Within PBEsol, a neutral v<sub>Sc</sub> center (site 2 of 2) in ordered Sc<sub>0.6</sub>Al<sub>0.4</sub>N [C2/m] (30 atoms per supercell) (remark: doubtful) is found to have a total spin magnetic moment of the cell of 0.474 Bohr magnetons and a maximum local spin moment of 0.046 Bohr magnetons.
alpha-Ti(10-10) (slab thickness = 5.1 Å) was studied in PBE, where its average distance from each atom to its closest neighbor equals 2.739 Å, its distance between the top and bottom atomic planes of the slab equals 3.118 Å and its shortest interatomic distance equals 2.739 Å.
Within PBE, a two-dimensional (2D) nanosheet of ordered BiSbSe<sub>0.5</sub>Te<sub>2</sub>S<sub>0.5</sub> is found to have an average distance from each atom to its closest neighbor of 2.919 Å, a vertical height h between the lowest and highest atoms of 7.494 Å, an a-axis lattice constant of 4.268 Å, a b-axis length of 7.403 Å, an average bond length from Te to its 3 closest atoms of 3.077 Å and an average bond length from S to its 3 closest atoms of 2.710 Å.
Within r2SCAN+rVV10, a neutral v<sub>I</sub> center in rhombohedral perovskite CsGeI<sub>3</sub> (45-atom cell, chemical potentials of the pure elements) (remark: doubtful: it includes the strain energy of another functional's geometry) is found to have a formation energy E<sub>f</sub> of 2.8 eV.
ordered Al<sub>0.5</sub>In<sub>0.5</sub>GaO<sub>3</sub> [P-3m1] was studied in PBE (remark: doubtful: the cell and its end members may not have kept one structure), where its mixing energy relative to InGaO<sub>3</sub> and AlGaO<sub>3</sub> in the P63/mmc structure equals 33.89 meV per atom.
Within PBEsol, Co<sub>2</sub>PdNi(110) [Pmmm] (slab thickness = 8.3 Å) is found to have a net magnetization of 1.2 μ_B/atom.
Within PBEsol, a Zr<sub>Hf</sub> center in Hf<sub>2</sub>Ti<sub>3</sub>CN<sub>4</sub> [R-3m] (doped with 16.7% zirconium) is found to have a mean density of states in a window of roughly ±0.4 eV centred on E<sub>F</sub> of 0.362 states/eV per atom.
An O<sub>N</sub> center in ZrNbN<sub>2</sub> [P-6m2] (1 out of 18) was studied in PBE, where its mean density of states in a window of roughly ±0.4 eV centred on E<sub>F</sub> equals 0.385 states/eV per atom.
Within PBEsol, W<sub>3</sub>Ge<sub>2</sub>Si<sub>4</sub> [C2/m] is found to have a lowest zone-centre optic mode frequency (negative when imaginary) of 144.6 cm-1.
A neutral v<sub>K</sub> center (9-fold site) in K<sub>3</sub>P [P6<sub>3</sub>/mmc] (24 atoms per supercell) was studied in PBE, where its maximum local spin moment equals 0.265 Bohr magnetons.
CuAl<sub>3</sub>(10-10) [P-3m1] (slab thickness = 7.3 Å) was studied in SevenNet-0 (machine-learned potential), where its surface energy σ equals 0.7 J/m2.
The (100) surface of NbGa3 [I4/mmm] (3.8 Å film) was studied in PBE, where its work function Φ equals 3.9 eV.